Simulation summary

orthorhombic MgPo2 in #58; r2SCAN; total magnetic moment per atom: 0.0 μB per atom
orthorhombic Rb2PdGe2S6 in #71; rev-vdW-DF2; total magnetic moment per atom: 0.0 μB per atom
monoclinic RbCrTiV2O8 in #8; r²SCAN+U (remark: the magnetic order is undecided); total magnetic moment per atom: 0.4 μB per atom
tetragonal W2Al in #139; r2SCAN; total magnetic moment per atom: 0.0 μB per atom
hexagonal MgReC2 in #194; r2SCAN; total magnetic moment per atom: 0.0 μB per atom
rhombohedral Mg4ZnSe5 in #160; r²SCAN+rVV10; total magnetic moment per atom: 0.0 μB per atom
tetragonal SrRh2Al4Si2 in #123; r2SCAN; total magnetic moment per atom: 0.0 μB per atom
rhombohedral Cu2MnTe2 in #166; HSE06+D3; total magnetic moment per atom: 0.0 μB per atom